Simulation summary

[HSE06] AuAg3In8 [Pm-3m], (111) surface, 7.6 Å film (remark: doubtful: it includes the strain energy of another functional's geometry): surface energy = 0.54 J/m²
[optPBE-vdW] (001) B3 Nb2 surface [Cmcm], 9.3 Å thick film (remark: doubtful: it includes the strain energy of another functional's geometry): surface energy = 3.09 J/m²
[SevenNet-l3i5 (machine-learned potential)] BSi2P [I-42d], (110) surface, 12.3 Å film: surface energy = 1.29 J/m²
[HISS] SrMg2Pt [R3m], (11-20) surface, 13.8 Å film (remark: doubtful: it includes the strain energy of another functional's geometry): surface energy = 0.72 J/m²
[r2SCAN+SOC] Hf4MoPd [P4/mmm], (101) surface, 9.4 Å film (remark: doubtful: it includes the strain energy of another functional's geometry): surface energy = 2.26 J/m²
[SevenNet-l3i5+D3(BJ) (machine-learned potential)] calcium metagermanate (CaGeO3) [R-3], (11-20)-oriented surface, 7.7 Å thick film: surface energy = 1.06 J/m²
[HSE06] (11-20) Bi1 Ca1 I6 K1 surface [P312], 7.9 Å thick film: surface energy = 0.14 J/m²
[PBEsol] (100) Ag5 Al4 surface [I4/mmm], 8.7 Å thick film: surface energy = 1.17 J/m²
[LDA] CaCo2Si2 [I4/mmm], (100) surface, 11.5 Å film (remark: doubtful: it includes the strain energy of another functional's geometry): surface energy = 2.13 J/m²
[PBEsol] TiHfCN [P4/mmm], (110) surface, 8.8 Å film: surface energy = 1.69 J/m²
[OFR2] Ga5Al7 [C2/m], (100) surface, 19.7 Å film (remark: doubtful: it includes the strain energy of another functional's geometry): surface energy = 0.67 J/m²
[MS-PBEl] (11-20) ordered YTe0.5S0.5 surface [R3m], 7.9 Å thick film (remark: doubtful: it includes the strain energy of another functional's geometry): surface energy = 0.90 J/m²
[r2SCAN] (110) Ca1 Sc1 Se2 surface [P4/mmm], 14.0 Å thick film: surface energy = 0.43 J/m²
[PBEsol] (001) Br4 Cl2 Re1 Tl2 surface [C2/m], 17.7 Å thick film (remark: not the ground state): surface energy = 0.07 J/m²
[r2SCAN] (001) In1 Pd1 surface [P2_13], 5.2 Å thick film: surface energy = 0.96 J/m²
[HSE06] LaIrZn [P-6m2], (11-20) surface, 6.5 Å film (remark: doubtful: it includes the strain energy of another functional's geometry): surface energy = 1.16 J/m²